Calculated properties

## otherwise H-terminated Si(110), reaction GeCl4(g) → GeCl3* + Cl* (dissociative adsorption) at two top atoms that face each other across a trough (bare Si and bare Si), 1.25 nm² cell
r2SCAN+rVV10 results
new Ge-Si bond length in the product: 2.45 Å
new Cl-Si bond length in the product: 2.08 Å